Simulation summary

copper (Fm-3m), ordered alloy formed by replacing 1 out of every 16 Cu atoms with Sb, Cu15Sb (neutral, Im-3m), loaded in tension along [110] with the transverse and shear stresses relaxed by DFT (r2SCAN) => length of the most stretched Cu–Cu bond at 0% tensile strain 2.507 angstrom, length of the most stretched Cu–Cu bond at 1% tensile strain 2.539 angstrom, length of the most stretched Cu–Cu bond at 2.5% tensile strain 2.587 angstrom, length of the most stretched Cu–Cu bond at 5% tensile strain 2.673 angstrom, length of the most stretched Cu–Cu bond at 6.2% tensile strain 2.718 angstrom, length of the most stretched Cu–Cu bond at 7.5% tensile strain 2.765 angstrom